Calculated properties

We ran r2SCAN meta-GGA on the (010) surface of NaLiZnSe2 in C2/m (6.1 Å film) and found that its theoretical lowest direct bandgap is 1.617 eV.

When a neutral vacancy on the Ge sublattice (site 3 of 5) in Ba7Al4Ge9 in Fmm2, no. 42 (40-atom simulation cell) is calculated with HISS, the D(E) averaged from about 0.4 eV below to about 0.4 eV above E_F is 0.258 states/eV per atom.

When In5GaP3As3 in Pmm2 is calculated with r2SCAN meta-GGA, the a-axis length is 4.185 Å, the unit-cell edge length b is 4.196 Å and the lattice parameter c is 17.84 Å.

We ran HSE06 hybrid DFT on Mg replacing W in hexagonal tungsten carbide (with 6.25% magnesium) and found that its D(E) averaged from about 0.4 eV below to about 0.4 eV above E_F is 0.202 states/eV per atom.